Q: What does r²SCAN+rVV10 give for zinc-blende Si0.5Ge0.5?
A: The calculated band gap is 0.73 eV.
Measurements on Si0.5Ge0.5 (alloy, amorphous) find an optical gap of 1.43 eV (film, hydrogenated a-Si,Ge:H, about 50 at.% Ge, magnetron sputtered, Tauc plot).